Simulation summary

Cr2TeO6 (P42/mnm), (210) surface | r2SCAN (remark: may be polar) | surface energy σ 1.52 J/m2
GeV2O6 (P-1, #2), temperature: 300 | HSE06 (remark: without scattering by spins) | highest principal lattice thermal conductivity at 300 K from the Peierls–Boltzmann equation with the HSE06 hybrid functional 19.24 W/m-K | mean phonon thermal conductivity κph at 300 K for isotopically pure material (Boltzmann transport, HSE06) 12.85 W/m-K | lattice thermal conductivity along the a axis at 300 K from the Boltzmann transport equation with HSE06 18.84 W/m-K | bb component of the lattice thermal conductivity tensor at 300 K (BTE with HSE06 force constants) 9.08 W/m-K | lattice part of the thermal conductivity parallel to c at 300 K (Boltzmann transport theory, HSE06 hybrid DFT) 10.60 W/m-K
Nb2CuSi2 (Immm) | r2SCAN | intrinsic London penetration depth from r²SCAN, with any correction for spin-orbit coupling 54 nm | r2SCAN superconducting coherence length in the clean limit, including any spin-orbit correction 2099 nm | product λ⟨ω²⟩ of EPC constant and mean square phonon frequency in r2SCAN, with any SOC correction 270 meV² | ωln 22.2 meV
Mg7Ag2 (P-3m1, #164) | r2SCAN | bulk modulus B0 49 GPa